Calculated properties

crystal; space group; system; method; remark; substitution energy E_sub [eV]
SiO2; P1, No. 1; substitutional P on the O site (site 6 of 8), on 1 of 16 sublattice sites; LDA; doubtful: it includes the strain energy of another functional's geometry; 6.10
TiTaCN; R3m; Sb substituting for Ta, 1 in 7; PBEsol; -; 6.13
Ru2Al3; I4/mmm; Ga substituting for Al (next to 6 Al and 8 Ru), 1 in 15; PBE; -; 0.69
tetragonal GeO2; -; substitutional P on the O site, on 1 of 16 sublattice sites; MACE-MPA-0 (machine-learned potential); -; 7.21
AlGa2In3N6; Cm, No. 8; substitutional Hg on the Ga site (site 1 of 2), on 1 of 6 sublattice sites; r²SCAN+rVV10; -; 4.66
Ti3O; P-31c, No. 163; substitutional N on the O site (site 1 of 2), on 1 of 12 sublattice sites; r²SCAN; -; 1.76
SnGe7; Pmm2; Sb substituting for Sn, 1 in 4; PBE; -; 0.48
AuPd; R-3m, No. 166; substitutional Ga on the Au site, on 1 of 16 sublattice sites; PBEsol; -; -1.40
Mo4S5Se3; P3m1; Bi substituting for S (site 5 of 5), 1 in 15; revPBE; doubtful: it includes the strain energy of another functional's geometry; 2.15
W3NbS8; Pmm2, No. 25; substitutional As on the S site (site 3 of 4), on 1 of 16 sublattice sites; LDA; doubtful: it includes the strain energy of another functional's geometry; 2.58
Al6La; P4/nbm, No. 125; substitutional Zr on the La site, on 1 of 4 sublattice sites; r²SCAN; -; 1.09
CsICl2; R-3m, No. 166; substitutional Se on the I site, on 1 of 8 sublattice sites; PBE+D3(BJ); doubtful: it includes the strain energy of another functional's geometry; 1.59